First-principles data

compound  symmetry  theory  result
Ba4Tl3InAs4  Cm  GGA-PBEsol  mean separation ⟨d⟩ between arsenic and its 6 closest neighbors 3.057 Å
Ga4Al2Sb5As  C222  r2SCAN meta-GGA  mean separation ⟨d⟩ between arsenic and its 6 closest neighbors 2.806 Å
Sc6As2PS3  C2/m  r2SCAN meta-GGA  mean separation ⟨d⟩ between arsenic and its 6 closest neighbors 2.673 Å; mean separation ⟨d⟩ between phosphorus and its 6 closest neighbors 2.611 Å
In6As2PSb3  C2/m  GGA-PBEsol  mean separation ⟨d⟩ between arsenic and its 6 closest neighbors 2.818 Å; mean separation ⟨d⟩ between phosphorus and its 6 closest neighbors 2.741 Å
BiAsSeTe2  P2/m  r2SCAN+D3(BJ)  mean separation ⟨d⟩ between arsenic and its 6 closest neighbors 2.900 Å